Computed values

revPBE run on Ti2Sn in P63/mmc, In incorporated on the Sn sublattice, doped with 25% indium finished: near-Fermi-level density of states (DOS, window half-width ≈ 0.4 eV) = 1.012 states/eV per atom
PBE run on HfMoCN in P3m1 finished: near-Fermi-level density of states (DOS, window half-width ≈ 0.4 eV) = 0.398 states/eV per atom
PBEsol run on InAlPSb in R3m, Ge substituting for Sb, 14.3% Ge finished: near-Fermi-level density of states (DOS, window half-width ≈ 0.4 eV) = 0.134 states/eV per atom
r2SCAN run on TiMo3S8 in P-6m2, neutral Mo vacancy (site 1 of 2), calculated in a cell of 36 atoms finished: near-Fermi-level density of states (DOS, window half-width ≈ 0.4 eV) = 0.316 states/eV per atom
PBEsol run on GaAl5N3As3 in P3m1, Hg incorporated on the Al sublattice (site 5 of 5), doped with 5% mercury finished: near-Fermi-level density of states (DOS, window half-width ≈ 0.4 eV) = 0.105 states/eV per atom
PBE+D3(BJ)+SOC run on face-centered cubic Al (remark: doubtful) finished: near-Fermi-level density of states (DOS, window half-width ≈ 0.4 eV) = 0.374 states/eV per atom
PBEsol run on AuCuSn8 in C222, Sb substituting for Sn (site 2 of 2), 4.17% Sb finished: near-Fermi-level density of states (DOS, window half-width ≈ 0.4 eV) = 0.405 states/eV per atom
r2SCAN run on Au in Fm-3m (remark: doubtful: the k-mesh, or the interpolation on it, may be too coarse) finished: near-Fermi-level density of states (DOS, window half-width ≈ 0.4 eV) = 0.248 states/eV per atom
WC run on Co9S8 in I4/mmm, Zn incorporated on the Co sublattice (7-fold site), 1 in every 18 substituted finished: near-Fermi-level density of states (DOS, window half-width ≈ 0.4 eV) = 0.529 states/eV per atom
PBE run on ordered Hf0.5Zr0.5C in P4/mmm, N incorporated on the C sublattice (next to 2 Hf and 4 Zr), 1 in every 16 substituted finished: near-Fermi-level density of states (DOS, window half-width ≈ 0.4 eV) = 0.153 states/eV per atom
LDA run on Fe9Co7 in Pm-3m, Mn substituting for Fe (next to 8 Fe), 11.1% Mn finished: near-Fermi-level density of states (DOS, window half-width ≈ 0.4 eV) = 0.709 states/eV per atom, electron spin polarization in an energy window around EF = -28.24 %, total spin magnetic moment of the cell = 36.7 μB, maximum site-projected spin moment = 2.809 μB
PBEsol run on Ti2NbTa2C5 in C2/m, neutral Ti vacancy, calculated in a cell of 30 atoms finished: near-Fermi-level density of states (DOS, window half-width ≈ 0.4 eV) = 0.264 states/eV per atom
r2SCAN run on SnC in P3m1, N substituting for C (site 1 of 3), 1 in 12 finished: near-Fermi-level density of states (DOS, window half-width ≈ 0.4 eV) = 0.115 states/eV per atom
PBE run on InGaNAs in R3m (remark: doubtful) finished: near-Fermi-level density of states (DOS, window half-width ≈ 0.4 eV) = 0.092 states/eV per atom
PBE run on B4N3As in Pmm2, Ge incorporated on the B sublattice (next to 4 N), doped with 25% germanium finished: near-Fermi-level density of states (DOS, window half-width ≈ 0.4 eV) = 0.114 states/eV per atom
PBEsol run on WAl12 in Im-3, In incorporated on the Al sublattice, 1 in every 24 substituted finished: near-Fermi-level density of states (DOS, window half-width ≈ 0.4 eV) = 0.331 states/eV per atom
LDA run on TaNb2CN2 in P3m1, Bi incorporated on the Nb sublattice (next to 6 N), 1 in every 8 substituted finished: near-Fermi-level density of states (DOS, window half-width ≈ 0.4 eV) = 0.408 states/eV per atom
PBEsol run on Zr2TiNiSi4 in Pm, Ga substituting for Si (10-fold site), 6.25% Ga finished: near-Fermi-level density of states (DOS, window half-width ≈ 0.4 eV) = 0.530 states/eV per atom
PBEsol run on rock-salt ZrN, neutral Zr vacancy, calculated in a cell of 32 atoms finished: near-Fermi-level density of states (DOS, window half-width ≈ 0.4 eV) = 0.318 states/eV per atom
PBEsol run on ordered Ge0.5SiSn0.5C in I-4m2, neutral Sn vacancy, calculated in a cell of 30 atoms finished: near-Fermi-level density of states (DOS, window half-width ≈ 0.4 eV) = 0.218 states/eV per atom
PBE+D3(BJ) run on CsCl-type SrCd finished: near-Fermi-level density of states (DOS, window half-width ≈ 0.4 eV) = 0.704 states/eV per atom
revPBE run on CoWP in Pnma finished: near-Fermi-level density of states (DOS, window half-width ≈ 0.4 eV) = 0.617 states/eV per atom
PBEsol run on VTiCN in R3m, Sn incorporated on the Ti sublattice, doped with 14.3% tin finished: near-Fermi-level density of states (DOS, window half-width ≈ 0.4 eV) = 0.432 states/eV per atom
PBEsol run on Pt4AlGa7 in P-43m (remark: doubtful) finished: near-Fermi-level density of states (DOS, window half-width ≈ 0.4 eV) = 0.341 states/eV per atom